According to HSE06+D3, ordered BiTeI₀.₅Cl₀.₅ (P3m1, no. 156) has a mass per unit volume of 6.362 g/cc, a nearest-neighbor distance averaged over all atoms of 3.038 angstrom, an a-axis lattice constant of 4.307 angstrom, a c-axis lattice parameter of 27.15 angstrom and an average distance from the Te site to its 3 nearest neighbors of 3.017 angstrom.
According to r²SCAN, NiSn (C2/m) has a mass per unit volume of 8.999 g/cc, a nearest-neighbor distance averaged over all atoms of 2.569 angstrom, an a-axis lattice constant of 12.65 angstrom, a lattice parameter b of 4.097 angstrom, a c-axis lattice parameter of 5.175 angstrom and an angle β between the conventional lattice vectors a and c of 102.4 degrees.
According to r2SCAN+rVV10, Hf₂TaVS₈ (P3m1, no. 156) has a mass per unit volume of 5.724 g/cc, a nearest-neighbor distance averaged over all atoms of 2.481 angstrom, an a-axis lattice constant of 3.489 angstrom, a c-axis lattice parameter of 23.26 angstrom and an average distance from the V site to its 6 nearest neighbors of 2.414 angstrom.
At the r²SCAN level, TaNbS₅ (Immm, no. 71) shows a mass per unit volume of 4.182 g/cc, a nearest-neighbor distance averaged over all atoms of 2.383 angstrom, an a-axis lattice constant of 4.895 angstrom, a lattice parameter b of 9.496 angstrom, a c-axis lattice parameter of 14.84 angstrom and an average S-site bond length (first coordination sphere) of 2.424 angstrom.